Simulation summary

1. Ge₅Si₂C₉ (space group Pm), neutral germanium self-interstitial, simulation box of 32 atoms: OFR2 mean density of states in a window of roughly ±0.4 eV centred on EF 0.129 states/eV per atom
2. Fe2HfSi2 (space group Pbcm), (010) surface, 13.9 Å film: optB86b-vdW electron work function 4.35 eV
3. MgCdSeTe (space group R3m), (11-20) surface, 11.0 Å film: r²SCAN theoretical lowest direct bandgap 2.206 eV
4. La5ScAs2S (space group Cm): SevenNet-l3i5 (machine-learned potential) (remark: doubtful: it relaxed to a cell whose proportions differ from the given one's by over 8%) shear sound speed (polycrystalline) 1.716 km/s, elastic Debye temperature θD 185.8 K
5. NaTl₂AlF₆ (space group Fm3̄m), (110) facet, thickness t = 8.8 Å: HSE06 CBM depth below vacuum 2.38 eV
6. CsAg₃Se₂ (space group C2/m): HSE06 theoretical widest band gap in the vicinity of the Fermi level 0.989 eV, theoretical ε(lowest unoccupied) − ε(highest occupied) 0.989 eV
7. MgCd3HgO5 (space group Cm): PBEsol (remark: doubtful: the cell and its end members may not have kept one structure) energy of mixing ΔE_mix (reference states: MgCd₄O₅ and MgHg₄O₅, both in space group I4/m) 6.830 meV per atom
8. NbCoNiAl (space group F4̄3m), neutral missing niobium atom, simulation box of 32 atoms: HSE06 mean density of states in a window of roughly ±0.4 eV centred on EF 0.262 states/eV per atom, spin polarisation of the electronic states near the Fermi level -3.85 %, total magnetic moment per cell 15.83 μ_B, largest local magnetic moment (spin contribution) 1.672 μ_B
9. ordered Sr₀.₅Ca₀.₅ZnSi (space group P3̄m1), neutral missing strontium atom, simulation box of 24 atoms: HSE06 mean density of states in a window of roughly ±0.4 eV centred on EF 0.335 states/eV per atom
10. Ti₂PtGe₂ (space group P4/mbm): r²SCAN V/N 15.7 Å³ per atom
11. GeSnSiC₃ (space group P1): r²SCAN (remark: doubtful: the gap is so narrow that the bands may be inverted) CBM effective mass 0.30 m_e
12. Ca₄GeTe₅ (space group I4): PET-OMAD-S (machine-learned potential) V/N 30.4 Å³ per atom